DFT results

RPBE at r²SCAN's lattice run on β-Si3N4 (space group P63/m, no. 176), H_i–Ti_Si center, charge -1, Cs symmetry finished: bond length r(H–Ti) in the defect centre = 1.743 Å